Calculated properties

MgMn2AlGe2 in P4mm
functional: r2SCAN+SOC
magnetic anisotropy constant: 0.30 MJ/m³

Mn2Co4Zn3 in P-3m1
functional: r2SCAN+SOC
magnetic anisotropy constant: -1.22 MJ/m³
magnetic anisotropy energy: -0.14 meV per magnetic atom

TlPbVCl6 in P312
functional: r2SCAN+SOC
magnetic anisotropy constant: -0.090 MJ/m³
magnetic anisotropy energy: -0.15 meV per magnetic atom

orthorhombic Ti$_{6}$Fe$_{5}$Pt in Cmmm
functional: r2SCAN+SOC
magnetic anisotropy constant: 0.055 MJ/m³
magnetic anisotropy energy: 0.011 meV per magnetic atom

Zr5Mn4Pt in P4/mmm
functional: r2SCAN+SOC
magnetic anisotropy constant: 0.50 MJ/m³
magnetic anisotropy energy: 0.15 meV per magnetic atom

tetragonal CoNi$_{2}$CuN in P4/mmm
functional: r2SCAN+SOC
magnetic anisotropy constant: 1.56 MJ/m³
magnetic anisotropy energy: 0.50 meV per magnetic atom
magnetic anisotropy field: 7.6 T
magnetic hardness parameter: 2.70
bound on the energy product: 54 kJ/m³

SrRhRuO6 in P312
functional: r2SCAN+SOC
magnetic anisotropy constant: -1.93 MJ/m³
magnetic anisotropy energy: -0.74 meV per magnetic atom

BiGa2CrO6 in C2/c
functional: r2SCAN+SOC
magnetic anisotropy constant: 0.082 MJ/m³
magnetic anisotropy energy: 0.063 meV per magnetic atom

monoclinic Fe$_{2}$Sb$_{3}$Te in Pm
functional: r2SCAN+SOC
magnetic anisotropy constant: 0.45 MJ/m³
magnetic anisotropy energy: 0.18 meV per magnetic atom

tetragonal NiPd$_{5}$P in P4/mmm
functional: r2SCAN+SOC
magnetic anisotropy constant: 0.059 MJ/m³
magnetic anisotropy energy: 0.038 meV per magnetic atom

tetragonal VMn$_{3}$Ir$_{12}$ in P4/mmm
functional: r2SCAN+SOC
magnetic anisotropy constant: 0.21 MJ/m³
magnetic anisotropy energy: 0.096 meV per magnetic atom

orthorhombic LaFeO3 in Pnma
functional: r2SCAN+SOC
magnetic anisotropy constant: 0.056 MJ/m³
magnetic anisotropy energy: 0.021 meV per magnetic atom

tetragonal Mn$_{2}$CoPt$_{9}$ in P4/mmm
functional: r2SCAN+SOC
magnetic anisotropy constant: 0.64 MJ/m³
magnetic anisotropy energy: 0.23 meV per magnetic atom
magnetic anisotropy field: 1.9 T
magnetic hardness parameter: 1.07
bound on the energy product: 138 kJ/m³

hexagonal Hf$_{6}$MnBi$_{2}$ in P$\bar{6}$2m
functional: r2SCAN+SOC
magnetic anisotropy constant: 1.41 MJ/m³
magnetic anisotropy energy: 1.7 meV per magnetic atom

orthorhombic VCoNiRh in Pmmm
functional: r2SCAN+SOC
magnetic anisotropy constant: 0.0009 MJ/m³
magnetic anisotropy energy: 0.0001 meV per magnetic atom

tetragonal Zr$_{2}$FePt$_{3}$Si$_{4}$ in P$\bar{4}$m2
functional: r2SCAN+SOC
magnetic anisotropy constant: 0.17 MJ/m³

FeAu5 in C2/m
functional: r2SCAN+SOC
magnetic anisotropy constant: 0.53 MJ/m³
magnetic anisotropy energy: 0.34 meV per magnetic atom

orthorhombic MgMnSb in Pnma
functional: r2SCAN+SOC
magnetic anisotropy constant: 0.085 MJ/m³
magnetic anisotropy energy: 0.033 meV per magnetic atom

monoclinic WCoNi$_{4}$ in C2/m
functional: r2SCAN+SOC
magnetic anisotropy constant: 1.44 MJ/m³
magnetic anisotropy energy: 0.61 meV per magnetic atom
magnetic anisotropy field: 6.7 T
magnetic hardness parameter: 2.51
bound on the energy product: 57 kJ/m³

ZrNi9Al2 in P4/mmm
functional: r2SCAN+SOC
magnetic anisotropy constant: 0.0058 MJ/m³
magnetic anisotropy energy: 0.0013 meV per magnetic atom

tetragonal LiGdCr$_{2}$O$_{8}$ in I$\bar{4}$m2
functional: r2SCAN+SOC
magnetic anisotropy constant: 0.077 MJ/m³
magnetic anisotropy energy: 0.075 meV per magnetic atom

orthorhombic V$_{3}$MnFe$_{2}$ in Cmmm
functional: r2SCAN+SOC
magnetic anisotropy constant: 0.070 MJ/m³
magnetic anisotropy energy: 0.0057 meV per magnetic atom
magnetic anisotropy field: 0.65 T
magnetic hardness parameter: 1.09
bound on the energy product: 15 kJ/m³

trigonal Pd$_{7}$Pt$_{4}$Cu in P$\bar{3}$m1
functional: r2SCAN+SOC
magnetic anisotropy constant: 0.065 MJ/m³
magnetic anisotropy energy: 0.0080 meV per magnetic atom

Ti5MoMn6 in Immm
functional: r2SCAN+SOC
magnetic anisotropy constant: 0.021 MJ/m³
magnetic anisotropy energy: 0.0031 meV per magnetic atom
magnetic anisotropy field: 0.23 T
magnetic hardness parameter: 0.70
bound on the energy product: 11 kJ/m³